With r2SCAN, we obtain for an O atom (bonded to 1 Ga and 3 Zn at 1.90 to 2.04 Å) in amorphous In-Ga-Zn oxide (In:Ga:Zn = 1:1:2) (defect-free, quenched sample 4) (remark: such values missed their lab check; a learned potential made the glass) a quadrupole coupling C_Q of ¹⁷O of -3.20 MHz and a field-gradient asymmetry η of 0.85. Calculations on an O atom (of a hydroxyl; neighbours Ga at 1.85 Å (which has 5 O), Ga at 2.04 Å (5 O); H at 0.982 Å; 0.98 Å from the defect) at interstitial H (charge +1; as a hydroxyl; nearest metals Zn at 2.4 Å, Ga at 2.4 Å, Ga at 2.5 Å, Ga at 2.5 Å and Zn at 2.6 Å) in amorphous 1:3:6 indium-gallium-zinc oxide (1 eV broadening, energy scale calibrated to ZnO's measured peak) with r2SCAN with a full core hole (remark: such values missed their lab check; a learned potential made the glass; includes a lasting rearrangement of the glass) yield an onset of the O K-edge absorption (where the cross-section reaches 0.25 Mb) of 534.04 eV, a centroid of the O K-edge absorption (over 528 to 548 eV) of 539.75 eV and a peak energy of the O K-edge absorption (the only peak) of 538.3 eV. With r2SCAN+rVV10, we obtain for wurtzite GaN containing 8.33 at.% dysprosium relative to total cations (stress-free, one quasi-random Ga44Dy4N48 cell, single domain) (remark: not checked against measurements) a piezoelectric constant e33 of 1.07 C/m², a piezoelectric constant e31 of -0.50 C/m², a piezoelectric constant e15 of -0.31 C/m² and a piezoelectric constant e31,f of a clamped film of -0.85 C/m². Calculations on Ge_i migration in monoclinic zirconium oxide (path: the lowest for long-range travel within one plane, charge +4) with PBEsol (remark: a rival form or path lies close; not checked against measurements) yield a migration volume (positive if pressure raises the barrier) of -2.1 Å³, a slope of the migration barrier with tensile biaxial strain in the (001) plane of -97 meV/% and a slope of the migration barrier with tensile strain under uniaxial stress along [100] of 89 meV/%. Calculations on a hafnium interstitial in silicon (Si) (charge +2, spin 1, about C3v symmetry, nucleus: Si with 4 Si at 2.34 to 2.45 Å and 1 Hf at 2.85 Å, 2.85 Å from the atom with the most spin, mean of 3 alike) with DD-PBE0 on HSE06 geometries (remark: the ground state is unsure; the isotropic part lacks core polarization) yield an isotropic ²⁹Si hyperfine coupling a of -3.25 MHz and an axial ²⁹Si hyperfine coupling b (A∥ = a + 2b) of -6.15 MHz. Calculations on one Bi atom on free-standing graphene with a six-atom hole (one ring) with r2SCAN+rVV10 (remark: this method missed its lab check; the top is a crossing of two electronic states) yield an energy relative to the free atom (at the transition state for passing through) of -5.17 eV, an energy relative to bulk Bi (at the transition state for passing through) of -2.62 eV and an energy relative to an adatom on the pristine sheet (at the transition state for passing through) of -4.99 eV. Calculations on the etch step (*O)SiF3 + PF3(g) → *OPF2 + SiF4(g) (PF3 breaking the last Si-O back bond; once the site has reacted with 2 HF) on amorphous SiO2 with a surface OH concentration of 4.1 × 10¹⁴ cm⁻² (at the Si that starts bonded to F at 1.56, F at 1.57, F at 1.57 and O at 1.60 Å, whose 1.60 Å bond breaks, 1.45 nm² cell) with r2SCAN+rVV10 (remark: not checked against measurements; one patch of a glass that a learned potential made; one site of one small amorphous model; the surface is metastable, as it has a lower form) yield an adsorption energy before reaction (negative if bound) of -0.39 eV, a reaction energy (from the separated reactants to the separated products) of 0.41 eV, a reaction energy (from the separated reactants to the separated products, at the best site found) of 0.07 eV and a reaction energy (from the separated reactants to the adsorbed products, before desorption) of 0.08 eV. Calculations on B-substituted 4H-SiC (P63mc, 6.25% of C atoms replaced, dopant density 3.0×10²¹ cm⁻³) (periodic array of neutral dopants, site beside 4 Si (quasi-cubic), at the undoped r2SCAN lattice, site symmetry 3m) with r2SCAN (remark: not checked against measurements; another form is close in energy, and other methods may prefer it) yield a lattice strain along c if the cell were freed of 0.813 %, a lattice strain perpendicular to c if the cell were freed of 0.301 %, a linear lattice strain per dopant density of 1.56 Å³ and a calculated change in the band gap from the dopants' lattice strain alone of -0.025 eV. Calculations on one molecule of NH3 on a suspended monolayer h-BN membrane lacking one nitrogen atom and the three atoms bonded to it (all 6 pore-rim atoms replaced by oxygen) (in its physisorption well) with HSE06-D3(BJ) on r2SCAN+rVV10 geometries yield a calculated gap between the filled and empty levels at Γ (in a periodic sheet of 68 atoms) of 5.53 eV. With RPBE//rev-vdW-DF2, we obtain for B* on Si-terminated NbSi2(10-12) (* = surface-bound atom) (remark: the same calculation in rev-vdW-DF2 missed its lab check) a formation energy (against BH3(g) and H2(g)) of -0.95 eV. With PBEsol, we obtain for Zn and W co-doped wurtzite GaN (6.25% and 2.08% of cation sites, respectively) (stress-free, one quasi-random Ga44Zn3WN48 cell) (remark: not checked against measurements) a lattice constant a of 3.194 Å and a lattice constant c of 5.195 Å. Calculations on a free-standing 1.24 nm thick (111) film of NiSi2 (Fm-3m) (12 atomic layers, both faces Si-terminated and cut 0.78 Å above the next Ni layer, with 8 H atoms/nm² adsorbed in an ordered layer on the top face) with r2SCAN yield a relaxed interlayer spacing (layers 1 and 2 from the top) of 0.859 Å, a relaxed interlayer spacing (layers 2 and 3 from the top) of 0.512 Å and a relaxed interlayer spacing (layers 3 and 4 from the top) of 1.707 Å. Calculations on the gas-phase dissociation AlCl2(NMe3)⁻ → AlCl2⁻ + NMe3 with ωB97M-V//ωB97X-D3(BJ) (remark: not checked against measurements) yield a dissociation energy at 0 K of 0.37 eV. With r2SCAN+rVV10, we obtain for polar orthorhombic (Pca21) ZrO2 with Cd on 6.25% of the cation sites and compensating vacancies on 3.12% of the O sites (stress-free, one quasi-random Zr30Cd2O62 cell, uniform polarization reversal with oxygen crossing the cation planes, through Pbcm) a volume per cation site (at the transition state) of 33.47 Å³ and a calculated band gap (at the transition state) of 3.35 eV. With r2SCAN on r2SCAN+rVV10 geometries, we obtain for an unsupported 7-cation-layer HfO2 (100) slab cleaved from the monoclinic P21/c phase (bare) (remark: not checked against measurements) a surface energy (mean of both faces) of 2.18 J/m2, an energy relative to the bulk monoclinic (P21/c) phase of 529.8 meV per cation and a magnitude of the difference between its faces' vacuum levels of 0.23 eV. Calculations on oxygen interstitial (O_i) in amorphous In-Zn oxide with In:Zn = 1:2 (at a site where it rests at charge 0 as a peroxide ion, with O bonded to In at 2.23 Å, In at 2.32 Å, and O bonded to In at 2.19 Å, In at 2.29 Å, In at 2.41 Å) with HISS (remark: a learned potential made the glass; not checked against measurements, and a related check on crystals missed; one site in one model) yield a transition level below conduction band (0/-2) of 1.10 eV and a transition level above valence band (0/-2) of 2.03 eV. Calculations on a Ga atom (neighbours O at 1.90, 1.93, 1.93 and 1.98 Å; H at 1.68 Å; nearest metal Zn at 3.03 Å; 1.68 Å from the defect) at an O vacancy holding one H (charge -1; as H on metal; the missing O was bonded to 2 In and 1 Ga; nearest metals In at 1.4 Å, In at 2.1 Å, Ga at 2.7 Å, Ga at 3.2 Å and Zn at 3.2 Å) in low-density amorphous structure of InGaZnO4 at 5.53 grams per cubic centimetre with LAK ΔSCF on r2SCAN geometries (remark: not checked against measurements; a learned potential made the glass; it may ionize in a larger cell; metals trap two of the electrons, and in HSE06 such forms are almost never as stable as charge +1; without the cell's charged background, about 0.2 eV higher per unit of positive charge) yield a core-level Ga 2p binding-energy shift (relative to its element's mean in the defect-free film) of -0.47 eV. With LC-ωPBE-D3(BJ)/SMD//B3LYP-D4, we obtain for the aqueous cleavage of the Si-B bond of SiH2(OH)-BH3⁻ (a cluster model of boron-doped silicon) by F⁻ (3 further explicit waters, etchant at 1 mol/L, direct path with no adduct) (remark: this method missed its lab check; continuum solvation is poor at so high a charge) a Gibbs energy barrier at 25 °C (largest rise from the reactants or any minimum reached first) of 157.3 kJ/mol and a log10 of the Eyring rate per bond in s⁻¹ (25 °C, 1 mol/L of etchant) of -14.8. With HSE06, we obtain for sulfur substituting for fluorine in rutile magnesium fluoride (P42/mnm) (remark: a lower state may be missing; a charge may not be stable; the carriers may be the host's own; a further charge may be stable; not checked against measurements) a highest stable charge of 5 e. Calculations on a Zn atom (bonded to 4 O; 3.03 Å from the defect) at an O vacancy holding two H (charge 0; as two H on metals; the missing O was bonded to 1 In, 1 Ga and 2 Zn; nearest metals Zn at 2.0 Å, Zn at 2.0 Å, Ga at 2.5 Å, In at 2.8 Å and Zn at 3.1 Å) in amorphous In-Ga-Zn oxide (In:Ga:Zn = 2:1:2) with r2SCAN (remark: such values missed their lab check; a learned potential made the glass; includes a lasting rearrangement of the glass) yield a quadrupole coupling C_Q of ⁶⁷Zn of -19.6 MHz and a field-gradient asymmetry η of 0.24. Calculations on a defect pair of germanium substituting for silicon and an oxygen interstitial in beta-silicon nitride (charge -1, spin 1/2, about C1 symmetry, nucleus: N with 3 Si at 1.73 to 1.75 Å, 4.88 Å from the atom with the most spin) with PBEsol on HSE06 geometries (remark: this charge is never the stable one) yield an isotropic ¹⁴N hyperfine coupling a of 1.35 MHz, an axial ¹⁴N hyperfine coupling b (A∥ = a + 2b) of 0.71 MHz, a quadrupole coupling eQVzz/h of ¹⁴N of -2.29 MHz and a net spin on the atom (in its Voronoi cell) of 0.013 electrons. Calculations on the loss of H⁺ and H2O from [GaCl2(H2O)4]⁺ to give [GaCl2(OH)(H2O)2] in water with ωB97M-V/SMD//B3LYP-D4 with 12 explicit outer waters (remark: this method missed its lab check; the method's mean absolute error on like measurements is 1.6 log units) yield a pKa at 25 °C of 2.7 and a standard Gibbs energy of reaction at 25 °C of 15.2 kJ/mol. Calculations on Si2H6 adsorbed on amorphous Al2O3 with 7.2×10¹⁴ OH/cm² (1.11 nm² cell) with transition-state theory on HSE06-D3(BJ)//r2SCAN+rVV10 (remark: not checked against measurements; includes a surface proton's move; one patch of a glass that a learned potential made; the slab has a lower form) yield a Arrhenius activation energy of molecular desorption (250 °C) of 0.64 eV, a log10 of the rate constant of molecular desorption in s⁻¹ (150 °C) of 8.3, a log10 of the rate constant of molecular desorption in s⁻¹ (250 °C) of 9.8, a log10 of the rate constant of molecular desorption in s⁻¹ (350 °C) of 10.8 and a log10 of the rate constant of molecular desorption in s⁻¹ (450 °C) of 11.4. With rev-vdW-DF2, we obtain for O2(ad) on an Ir(111) slab preloaded with 3.1 acac ligands per nm² (1.61 nm² cell, acac: acetylacetonate) (remark: this method missed its lab check on clean surfaces; the layer rearranges into a lower form than its reference; an adsorbed state may be short-lived; the layer has a lower arrangement that the search missed; the search may have missed a lower arrangement of the layer; the clean surface's cell may differ in width) a change in adsorption energy from the clean surface (positive if weaker) of 0.12 eV.